compound, space group, measured, method, result
YInWO6, "P42nm, tetragonal", -, r2SCAN, ordinary refractive index 2.135; refractive index n_c (E ∥ c) 2.220
SrZnOSe, "Cmc21, orthorhombic", -, r2SCAN, index of refraction for a-polarized light 2.268; refractive index n_b (E ∥ b) 2.083; refractive index n_c (E ∥ c) 2.082
YAB (YAl3(BO3)4), R32, "refractive index = 1.7553 (at 1064 nm, in the basal plane), refractive index = 1.6869 (at 1064 nm, along c)", r2SCAN, ordinary refractive index 1.780; refractive index n_c (E ∥ c) 1.706
SrTiO3, P4mm, "SrTiO3 (Pm-3m): refractive index = 2.409 (single crystal, at 589 nm), refractive index = 2.3853 (at 640 nm)", r2SCAN, ordinary refractive index 2.364; refractive index n_c (E ∥ c) 2.327
InPSeS3, P1, -, r2SCAN, refractive index for light polarized at θ = 64° from z and φ = −130° from x 2.330; refractive index for light polarized at θ = 79° from z and φ = 135° from x 2.353; refractive index for light polarized at θ = 29° from z and φ = 23° from x 2.435
BiMg2AlO6, R3, -, r2SCAN, ordinary refractive index 2.051; refractive index n_c (E ∥ c) 2.073
ZnBeTe2, "I-42d, tetragonal", -, r²SCAN and r²SCAN+rVV10, ordinary refractive index 2.731; refractive index n_c (E ∥ c) 2.699
ordered Cd0.5Zn0.5Te, "P-4m2, tetragonal", -, r²SCAN and r²SCAN+rVV10, ordinary refractive index 2.773; refractive index n_c (E ∥ c) 2.781